DFT results

formula & symmetry & system & method & remark & result \\
\hline
Hf₂CN & P4/nmm & (110) surface plane, 11.4 Å thick & DFT (PBEsol) & - & surface energy per unit area 1.8 J m⁻² \\
Sn2SSe2Te & Imm2 & (110) surface, 16.3 Å film & DFT (PBEsol) & - & D(E) averaged from about 0.2 eV below to about 0.2 eV above EF 0.226 states/eV per atom \\
SrMg₂P₂O₈ & P-3 & - & r2SCAN meta-GGA & doubtful & harmonic mean of the directional hole effective masses 4.797 m_e \\
Pd9Cu2Bi & P4/mmm & Au substituting for Pd (site 2 of 4), 1 in 18 & r2SCAN meta-GGA & - & substitution energy -0.1 eV \\
Mg4La2PtAg & Amm2 & (010) surface, 11.0 Å film & r²SCAN+SOC & - & D(E) averaged from about 0.2 eV below to about 0.2 eV above EF 0.666 states/eV per atom \\
pentamagnesium digallide (Mg₅Ga₂) & C2/c & (001) surface plane, 9.1 Å thick & DFT (PBEsol) & - & surface energy per unit area 0.8 J m⁻² \\
CaNiAgGe & P4/nmm & (100) surface plane, 9.8 Å thick & HSE06 hybrid DFT & - & E_vac − EF 3.3 eV \\
Co₃Pd₂ & P6₃/mmc & - & TM & - & D(E) averaged from about 0.4 eV below to about 0.4 eV above EF 0.890 states/eV per atom; spin polarisation near the Fermi level -64.11 %; largest on-site spin moment 1.982 μ_B \\
ZrTiMo₂C₄ & C2/m & (010) surface plane, 6.2 Å thick & DFT (PBEsol) & - & D(E) averaged from about 0.2 eV below to about 0.2 eV above EF 0.543 states/eV per atom \\
HfTi₄MoN₆ & C2/m & neutral Oᵢ, calculated in a cell of 36 atoms & r²SCAN+D3(BJ) & - & D(E) averaged from about 0.4 eV below to about 0.4 eV above EF 0.356 states/eV per atom \\
TaVO5 & Pnma & Ru substituting for Ta, 1 in 4 & HSE06 hybrid DFT & doubtful: the moment doesn't fit the electron count, so bands are partly filled on this k-mesh & calculated widest DOS gap near the Fermi level EF 0.938 eV; calculated ε(lowest unoccupied) − ε(highest occupied) 0.000 eV; total spin magnetic moment of the cell 2 μ_B; largest on-site spin moment 1.387 μ_B \\
NaAg3ZrSe4 & P-43m & - & r²SCAN+rVV10 & - & formation energy -0.8 eV/atom \\
Li₈Rh₄AlGa₃ & P-43m & Hg_Ga, 1 of 6 replaced & optB88-vdW & doubtful: it includes the strain energy of another functional's geometry & substitution energy 1.0 eV \\
SrAu₂SiSe₄ & I222 & (100) surface plane, 16.4 Å thick & DFT (PBEsol) & - & CBM depth below vacuum 4.0 eV \\
RaSrCdSb₂ & Cmc2₁ & - & LAK & - & electron effective mass m* 0.29 m_e \\
CrAuSe₄ & P2/m & Mo_Cr, 1 of 4 replaced & r²SCAN+rVV10 & - & total spin magnetic moment of the cell 0.000 μ_B; largest on-site spin moment 3.044 μ_B \\
Sc₂Pt₁₀SbAs & I4/mmm & - & DFT (PBEsol) & - & formation energy -0.7 eV/atom \\
hexagonal YH₃O₃ & - & (0001) surface plane, 8.7 Å thick & r2SCAN meta-GGA & - & calculated energy band gap 4.5 eV \\
HfZr₃C₂ & P-3m1 & Si_C (next to 6 Zr), 1 of 12 replaced & r2SCAN meta-GGA & - & substitution energy 2.1 eV \\
neptunium dodecaboride (NpB₁₂) & Fm-3m & - & HSE12s & - & calculated energy band gap 0.0 eV \\
Co₄PtNi & Pmm2 & - & MACE-MPA-0 (machine-learned potential) & - & formation energy 0.0 eV/atom \\
Nb₂W₂STe₇ & P3m1 & neutral Liᵢ, pure-element reservoirs, 36-atom supercell & MACE-MPA-0 (machine-learned potential) & doubtful: it includes the strain energy of another functional's geometry & ΔEf -1.0 eV \\
Rb₂CdF₂Cl₂ & I4/mmm & - & PET-MAD-S 1.6 (machine-learned potential) & - & lowest optical-branch frequency at the BZ center (negative for an imaginary mode) 57.78 cm⁻¹ \\
FrLiWO₄ & I-4 & - & HSE06 hybrid DFT & - & calculated widest DOS gap near the Fermi level EF 5.936 eV; calculated ε(lowest unoccupied) − ε(highest occupied) 5.936 eV \\
HgZn3STe3 & P3m1 & - & BEEF-vdW & doubtful: it includes the strain energy of another functional's geometry & formation energy -0.4 eV/atom \\
Cs₄Cu₃AgO₄ & Fmm2 & - & MACE-MPA-0 (machine-learned potential) & - & polycrystalline shear wave velocity 1.328 km s⁻¹; elastic Debye temperature θD 149.2 K \\
Zr₃Te & P4/mmm & P_Te, 1 of 8 replaced & PET-MAD-S 1.6 (machine-learned potential) & - & substitution energy -0.1 eV \\
V5Al & Cmmm & (100) surface, 4.3 Å film & BEEF-vdW & doubtful: it includes the strain energy of another functional's geometry & surface energy per unit area 2.4 J m⁻² \\
ScInCrF₆ & C2 & (100) surface plane, 8.7 Å thick & HSE06 hybrid DFT & - & average nearest-neighbour interatomic distance 1.989 Å; slab thickness between the outermost nuclei 8.202 Å; shortest interatomic contact 1.863 Å \\
Ti₂Cr₂C₃N & R-3m & (11-20) surface plane, 7.3 Å thick & DFT (PBEsol) & - & surface energy per unit area 3.0 J m⁻² \\
MgTe & F-43m & Ge substituting for Te, 1 in 16 & r2SCAN meta-GGA & - & total spin magnetic moment of the cell 2 μ_B; largest on-site spin moment 0.712 μ_B \\
NbFeP & Pnma & - & DFT-LDA & doubtful: it includes the strain energy of another functional's geometry & formation energy -1.1 eV/atom \\